r2SCAN gives a Zn atom (bonded to 4 O; 2.27 Å from the defect) at interstitial H (charge -1; as a hydroxyl; nearest metals Zn at 2.3 Å, Ga at 2.3 Å, In at 2.6 Å, In at 2.8 Å and In at 2.8 Å) in low-density amorphous structure of InGaZnO4 at 4.75 grams per cubic centimetre (remark: not checked against measurements; a learned potential made the glass; it may ionize in a larger cell; metals trap two of the electrons, and in HSE06 such forms are almost never as stable as charge +1; includes a lasting rearrangement of the glass; without the cell's charged background, about 0.2 eV higher per unit of positive charge; with the core hole its sign may differ) an initial-state Zn 1s core-level shift (CLS) from the mean Zn binding energy in the defect-free film of -0.50 eV and a Zn 1s binding energy shift without final-state effects, relative to the same atom in the absence of the defect of -0.72 eV.